Computed values

At the transition-state theory on ωB97M-V//r2SCAN+rVV10 level, MoOCl4 adsorbed on SiOCH, modeled as methylated amorphous SiO$_2$ with 2.8 Si-CH$_3$ and 1.4 OH per nm² (lateral cell area: 1.45 nm²) (remark: not checked against measurements; one patch of a glass that a learned potential made; the slab may have a lower form) shows a Arrhenius activation energy of molecular desorption (250 °C) of 0.74 eV, a log10 of the rate constant of molecular desorption in s⁻¹ (150 °C) of 8.6, a log10 of the rate constant of molecular desorption in s⁻¹ (250 °C) of 10.3, a log10 of the rate constant of molecular desorption in s⁻¹ (350 °C) of 11.4 and a log10 of the rate constant of molecular desorption in s⁻¹ (450 °C) of 12.2.

According to transition-state theory on ωB97M-V//r2SCAN+rVV10, dichlorobis(cyclopentadienyl)hafnium adsorbed on a full inhibitor layer of acetylacetone (enol) (bound by Hacac + NH2* → C5H7O2* + NH3; 3.4 per nm²), less one molecule per cell, on amorphous Si$_3$N$_4$ with 4.3 NH$_2$ and 4.3 NH per 100 Å² of surface (lateral cell area: 1.16 nm²) (remark: not checked against measurements; one patch of a glass that a learned potential made; the slab has a lower form; with estimated vibrations) has a Arrhenius activation energy of molecular desorption (250 °C) of 1.00 eV, a log10 of the rate constant of molecular desorption in s⁻¹ (150 °C) of 5.7, a log10 of the rate constant of molecular desorption in s⁻¹ (250 °C) of 8.0 and a log10 of the rate constant of molecular desorption in s⁻¹ (350 °C) of 9.5.